Calculated properties

Q: What does DFT (PBEsol) give for In(Zn) in Mg₃S₄Zn [P6̄m2, #187] (1 in 4)?
A: The length of lattice vector a is 4.258 Å, the c-axis lattice parameter is 10.65 Å, the average distance from the impurity site to the 5 nearest atoms is 2.663 Å and the ΔV_atom/V_atom is 2.462 %.

Task: estimate the DFT (PBEsol) result for Hf₂NiPt₅Si₈ [Pm, #6].
Answer: V/N 16 Å^3/atom